Computed values

[r2SCAN+rVV10] borophosphosilicate glass (BPSG) with 3 B and 2 P atoms per 14 Si atoms (Si28B6P4O75 cell), reaction B-O + H2O → B-OH + H-O of one molecule with one B-O bond, at one 1.35 Å bond picked as typical, with the attacked B bonded to 3 O, and the leaving O to 1 B and 1 Si at an angle of 142° to the bond (remark: not checked against measurements; the glass is a bond-switching model): energy of the pre-reaction complex relative to the gas-phase molecule and the bare glass = -0.58 eV
[r2SCAN on r2SCAN+rVV10 geometries] hydrogenated amorphous SiCN with 39 atomic percent hydrogen (simulated as Si36N22C28H54), reaction Si-CH3 + CH3OH → Si-OCH3 + CH4 of one molecule with one Si-CH3 bond, at one 1.87 Å bond picked for a low transition state, with the attacked Si bonded to 2 N and 2 C, and the leaving C to 3 H and 1 Si at angles of 109°, 110° and 114° to the bond (remark: not checked against measurements; the glass is a bond-switching model): energy of the pre-reaction complex relative to the gas-phase molecule and the bare glass = -0.04 eV
[rev-vdW-DF2 on r2SCAN+rVV10 geometries] organosilicate glass (SiCOH) in porous form (methyl:Si = 2:3, cell formula Si27C18O45H54), reaction Si-O + NH3 → Si-NH2 + H-O of one molecule with one Si-O bond, at one 1.63 Å bond picked as typical, with the attacked Si bonded to 4 O, and the leaving O to 2 Si at an angle of 137° to the bond (remark: not checked against measurements; the glass is a bond-switching model): energy of the pre-reaction complex relative to the gas-phase molecule and the bare glass = 0.34 eV
[rev-vdW-DF2 on r2SCAN+rVV10 geometries] Si40C44H60 model of a-SiC:H at 42 at% H, reaction Si-CH3 + NH3 → Si-NH2 + CH4 of one molecule with one Si-CH3 bond, at one 1.85 Å bond picked for a low transition state, with the attacked Si bonded to 4 C, and the leaving C to 3 H and 1 Si at angles of 105°, 111° and 116° to the bond (remark: not checked against measurements; the glass is a bond-switching model): energy of the pre-reaction complex relative to the gas-phase molecule and the bare glass = -0.11 eV